Computed values

Within HSE06 on r2SCAN geometries, an In atom (bonded to 5 O and 1 H; to 6 O without the defect; 2.17 Å from the defect) at an O vacancy holding two H (charge 0; as two H on metals; the missing O was bonded to 4 In; nearest metals In at 2.0 Å, In at 2.2 Å, In at 2.3 Å, In at 2.4 Å and In at 3.3 Å) in In2O3 (amorphous) (remark: such values missed their lab check, which had only other elements; a learned potential made the glass) is found to have a ¹¹⁵In nuclear quadrupole coupling constant (C_Q) of 199 MHz.
An In atom (bonded to 6 O at 2.10 to 2.56 Å) in a-InGaZnO (In:Ga:Zn = 2:1:2) (undefected host, quenched structure no. 6) was studied in HSE06 on r2SCAN geometries (remark: such values missed their lab check, which had only other elements; a learned potential made the glass), where its ¹¹⁵In nuclear quadrupole coupling constant (C_Q) equals 236 MHz.
An In atom (bonded to 5 O at 2.05 to 2.24 Å) in amorphous In-Ga-Zn oxide (In:Ga:Zn = 10:1:1) (defect-free, quenched sample 6) was studied in r2SCAN meta-GGA (remark: such values missed their lab check, which had only other elements; a learned potential made the glass), where its ¹¹⁵In nuclear quadrupole coupling constant (C_Q) equals -134 MHz and its asymmetry parameter of the nuclear quadrupole interaction equals 0.79.
An In atom (bonded to 4 O; 3.56 Å from the defect) at an O vacancy holding two H (charge +2; as one H on metal and a hydroxyl; the missing O was bonded to 2 In and 1 Zn; nearest metals Zn at 1.8 Å, In at 2.2 Å, In at 2.5 Å, In at 3.4 Å and In at 3.4 Å) in amorphous indium zinc oxide with an atomic In:Zn ratio of 5:1 was studied in HSE06 on r2SCAN geometries (remark: such values missed their lab check, which had only other elements; a learned potential made the glass), where its ¹¹⁵In nuclear quadrupole coupling constant (C_Q) equals -433 MHz.
Within r2SCAN meta-GGA, an In atom (with a share of the trapped electrons; neighbours O at 2.12, 2.14, 2.16 and 2.42 Å; nearest metal Ga at 2.80 Å; 2.63 Å from the defect) at interstitial H (charge -1; as a hydroxyl; nearest metals Zn at 2.4 Å, Zn at 2.5 Å, In at 2.6 Å, Ga at 2.9 Å and Ga at 3.3 Å) in amorphous In-Ga-Zn oxide (In:Ga:Zn = 2:3:1) (remark: such values missed their lab check, which had only other elements; a learned potential made the glass; metals trap two of the electrons, and in HSE06 such forms are almost never as stable as charge +1; includes a lasting rearrangement of the glass) is found to have a ¹¹⁵In nuclear quadrupole coupling constant (C_Q) of -152 MHz and an asymmetry parameter of the nuclear quadrupole interaction of 0.28.
An In atom (with a share of the trapped electrons; neighbours O at 2.22, 2.23 and 2.26 Å; H at 1.82 Å; nearest metal In at 2.84 Å; 1.82 Å from the defect) at an O vacancy with one H 2.5 Å away (charge -1; as H on metal; the missing O was bonded to 4 In; the metals nearest to the vacant site are In at 1.9 Å, In at 2.0 Å, In at 2.5 Å, In at 2.7 Å and Ga at 3.6 Å) in InGaZnO4 in a low-density amorphous state at 5.53 g/cm³ was studied in HSE06 on r2SCAN geometries (remark: such values missed their lab check, which had only other elements; a learned potential made the glass; metals trap two of the electrons, and in HSE06 such forms are almost never as stable as charge +1; includes a lasting rearrangement of the glass), where its ¹¹⁵In nuclear quadrupole coupling constant (C_Q) equals -348 MHz and its asymmetry parameter of the nuclear quadrupole interaction equals 0.34.
Within r2SCAN meta-GGA, an In atom (bonded to 7 O at 2.11 to 2.64 Å) in amorphous indium gallium oxide with an atomic In:Ga ratio of 3:1 (undefected host, quenched structure no. 7) (remark: such values missed their lab check, which had only other elements; a learned potential made the glass) is found to have a ¹¹⁵In nuclear quadrupole coupling constant (C_Q) of 270 MHz and an asymmetry parameter of the nuclear quadrupole interaction of 0.45.
Within LAK on r2SCAN geometries, an In atom (bonded to 6 O; 3.91 Å from the defect) at an O vacancy holding two H (charge +2; as one H on metal and a hydroxyl; the missing O was bonded to 2 In and 1 Ga; nearest metals Ga at 1.9 Å, In at 2.7 Å, Ga at 3.0 Å, Ga at 3.2 Å and In at 3.4 Å) in amorphous indium gallium oxide with an atomic In:Ga ratio of 1:2 (remark: such values missed their lab check, which had only other elements; a learned potential made the glass) is found to have a ¹¹⁵In nuclear quadrupole coupling constant (C_Q) of -187 MHz.
Within HSE06 on r2SCAN geometries, an In atom (bonded to 5 O at 2.07 to 2.32 Å) in amorphous In-Zn oxide (In:Zn = 1:5) (defect-free, quenched sample 4) (remark: such values missed their lab check, which had only other elements; a learned potential made the glass) is found to have a ¹¹⁵In nuclear quadrupole coupling constant (C_Q) of -293 MHz.
An In atom (bonded to 6 O; 3.15 Å from the defect) at interstitial H (charge -1; as H on metal; nearest metals Zn at 1.6 Å, In at 2.6 Å, Zn at 2.7 Å, Ga at 3.1 Å and Zn at 3.1 Å) in amorphous In-Ga-Zn oxide (In:Ga:Zn = 5:1:6) was studied in LAK on r2SCAN geometries (remark: such values missed their lab check, which had only other elements; a learned potential made the glass; usually not the lowest form at this charge; includes a lasting rearrangement of the glass), where its ¹¹⁵In nuclear quadrupole coupling constant (C_Q) equals -170 MHz.
An In atom (bonded to 5 O; 3.62 Å from the defect) at an O vacancy with one H 2.9 Å away (charge -1; as H on metal; the missing O was bonded to 1 In, 1 Ga and 2 Zn; the metals nearest to the vacant site are Ga at 1.7 Å, In at 1.9 Å, Zn at 2.2 Å, Zn at 2.3 Å and In at 3.6 Å) in a-InGaZnO (In:Ga:Zn = 3:2:1) was studied in HSE06 on r2SCAN geometries (remark: such values missed their lab check, which had only other elements; a learned potential made the glass; it may ionize in a larger cell; metals trap two of the electrons, and in HSE06 such forms are almost never as stable as charge +1), where its ¹¹⁵In nuclear quadrupole coupling constant (C_Q) equals -210 MHz.
Within HSE06 on r2SCAN geometries, an In atom (bonded to 5 O; 3.66 Å from the defect) at an O vacancy holding one H (charge +1; as H on metal; the missing O was bonded to 3 In and 1 Zn; nearest metals In at 2.3 Å, In at 2.4 Å, In at 2.4 Å, Zn at 2.7 Å and In at 2.9 Å) in amorphous indium zinc oxide with an atomic In:Zn ratio of 2:1 (remark: such values missed their lab check, which had only other elements; a learned potential made the glass; the structure isn't a minimum in HSE06; includes a lasting rearrangement of the glass; the sign means little, as η is near 1) is found to have a ¹¹⁵In nuclear quadrupole coupling constant (C_Q) of 101 MHz.
An In atom (bonded to 6 O; 2.58 Å from the defect) at an O vacancy with one H 2.1 Å away (charge -1; as H on metal; the missing O was bonded to 3 In; the metals nearest to the vacant site are In at 1.8 Å, In at 2.1 Å, In at 2.5 Å, In at 3.7 Å and In at 3.7 Å) in amorphous In-Ga-Zn oxide (In:Ga:Zn = 3:1:2) was studied in r2SCAN meta-GGA (remark: such values missed their lab check, which had only other elements; a learned potential made the glass; the structure isn't a minimum in HSE06; it may ionize in a larger cell; metals trap two of the electrons, and in HSE06 such forms are almost never as stable as charge +1), where its ¹¹⁵In nuclear quadrupole coupling constant (C_Q) equals -274 MHz and its asymmetry parameter of the nuclear quadrupole interaction equals 0.37.
An In atom (with a share of the trapped electrons; neighbours O at 2.13, 2.17, 2.22, 2.32 and 2.41 Å; nearest metal In at 2.89 Å; 2.69 Å from the defect) at interstitial H (charge -1; as a hydroxyl; nearest metals In at 2.6 Å, In at 2.7 Å, In at 2.7 Å, In at 2.7 Å and In at 2.7 Å) in amorphous In-Ga-Zn oxide (In:Ga:Zn = 4:1:1) was studied in HSE06 on r2SCAN geometries (remark: such values missed their lab check, which had only other elements; a learned potential made the glass; the structure isn't a minimum in HSE06; it may ionize in a larger cell; metals trap two of the electrons, and in HSE06 such forms are almost never as stable as charge +1), where its ¹¹⁵In nuclear quadrupole coupling constant (C_Q) equals -152 MHz and its asymmetry parameter of the nuclear quadrupole interaction equals 0.70.
Within LAK on r2SCAN geometries, an In atom (neighbours O at 2.07, 2.08, 2.09 and 2.31 Å; H at 1.83 Å; nearest metal In at 3.28 Å; 1.83 Å from the defect) at an O vacancy holding one H (charge -1; as H on metal; the missing O was bonded to 3 In and 1 Ga; nearest metals Ga at 1.7 Å, In at 2.0 Å, In at 2.4 Å, In at 2.7 Å and In at 2.9 Å) in amorphous indium gallium oxide with an atomic In:Ga ratio of 1:1 (remark: such values missed their lab check, which had only other elements; a learned potential made the glass; the structure isn't a minimum in HSE06; it may ionize in a larger cell; metals trap two of the electrons, and in HSE06 such forms are almost never as stable as charge +1) is found to have a ¹¹⁵In nuclear quadrupole coupling constant (C_Q) of -193 MHz and an asymmetry parameter of the nuclear quadrupole interaction of 0.84.
Within HSE06 on r2SCAN geometries, an In atom (bonded to 6 O at 2.08 to 2.40 Å) in a-InGaZnO (In:Ga:Zn = 2:1:3) (undefected host, quenched structure no. 6) (remark: such values missed their lab check, which had only other elements; a learned potential made the glass) is found to have a ¹¹⁵In nuclear quadrupole coupling constant (C_Q) of 189 MHz.